Simulation summary

- ordered Hf$_{0.375}$Ti$_{0.625}$Si (space group Pmm2), under 20 GPa: WC electronic density of states near the Fermi level (within about 0.4 eV) 0.474 states/eV per atom